{"compound": "low-density non-crystalline InGaZnO4 (mass density 4.75 g/cm³)", "system": "In atom (bonded to 5 O and 1 H; to 6 O without the defect; 2.34 Å from the defect) at an O vacancy holding one H (charge +1; as H on metal; the missing O was bonded to 1 In, 2 Ga and 1 Zn; nearest metals Ga at 1.9 Å, Ga at 2.2 Å, In at 2.3 Å, Zn at 2.5 Å and Ga at 3.0 Å)", "method": "LAK on r2SCAN geometries", "remark": "such values missed their lab check, which had only other elements; a learned potential made the glass; the sign means little, as η is near 1", "¹¹⁵In quadrupolar coupling constant C_Q [MHz]": 198}